Calculated properties

Compound; Symmetry; Functional; Result
Mg1 O3 Si1; Pbcn, no. 60; DFT (r2SCAN); "mean atoms-in-molecules (AIM) charge on Mg 1.77 e; mean atoms-in-molecules (AIM) charge on Si 3.33 e; mean atoms-in-molecules (AIM) charge on O -1.70 e"
Ni1 Zr3; Pnma, no. 62; DFT (r2SCAN); "mean atoms-in-molecules (AIM) charge on Zr 0.64 e; mean atoms-in-molecules (AIM) charge on Ni -1.93 e"
Se2 Sr1 Y1; R3̄m, no. 166; r2SCAN+rVV10; "mean atoms-in-molecules (AIM) charge on Sr 1.40 e; mean atoms-in-molecules (AIM) charge on Y 1.77 e; mean atoms-in-molecules (AIM) charge on Se -1.59 e"
defect stannite ZnGa2Se4; I-42m; DFT (r2SCAN); "mean atoms-in-molecules (AIM) charge on Zn 0.81 e; mean atoms-in-molecules (AIM) charge on Ga 1.08 e; mean atoms-in-molecules (AIM) charge on Se -0.74 e"
La1 Mn4 Sn6; I4̄2m, no. 121; DFT (r2SCAN); "mean atoms-in-molecules (AIM) charge on La 1.43 e; mean atoms-in-molecules (AIM) charge on Mn 0.21 e; mean atoms-in-molecules (AIM) charge on Sn -0.38 e"
C₆H₁₆AuBF₄N₄; C2/c, no. 15; r2SCAN+rVV10; "mean atoms-in-molecules (AIM) charge on N -1.32 e; mean atoms-in-molecules (AIM) charge on H 0.16 e; mean atoms-in-molecules (AIM) charge on Au 0.18 e; mean atoms-in-molecules (AIM) charge on B 2.52 e; mean atoms-in-molecules (AIM) charge on C 0.59 e; mean atoms-in-molecules (AIM) charge on F -0.87 e"
RbCaMnI5; C2/c; r2SCAN+U+rVV10; "mean atoms-in-molecules (AIM) charge on Rb 0.85 e; mean atoms-in-molecules (AIM) charge on Ca 1.53 e; mean atoms-in-molecules (AIM) charge on Mn 1.18 e; mean atoms-in-molecules (AIM) charge on I -0.71 e"
Bi1 Mg1 O6 Rh2; R3, no. 146; DFT (r2SCAN); "mean atoms-in-molecules (AIM) charge on Bi 2.09 e; mean atoms-in-molecules (AIM) charge on Mg 1.76 e; mean atoms-in-molecules (AIM) charge on Rh 1.41 e; mean atoms-in-molecules (AIM) charge on O -1.11 e"